First-principles data

When a near-interface V_O–N defect in the o-Hf0.5Zr0.5O2(100)/a-SiO2 stack (0.7 Å into the orthorhombic Hf0.5Zr0.5O2 from interface 1) is calculated with HISS (remark: one site in one model; a metastable level in HSE06; the defect moves or rebonds away from this site; includes a wider rearrangement of the stack; the same calculation in HSE06 missed its lab check), the transition level above valence band of orthorhombic Hf0.5Zr0.5O2 (+3/+2) is 3.00 eV.

When a near-interface V_O–N defect in the o-Hf0.5Zr0.5O2(100)/a-Al2O3 stack (0.7 Å into the amorphous Al2O3 from interface 1) is calculated with DFT-HSE06 (remark: one site in one model; the passivant doesn't stay bonded at the defect; this method missed its lab check), the transition level above valence band of orthorhombic Hf0.5Zr0.5O2 (+5/+4) is 1.49 eV and the transition level above valence band of orthorhombic Hf0.5Zr0.5O2 (+5/+3) is 1.54 eV.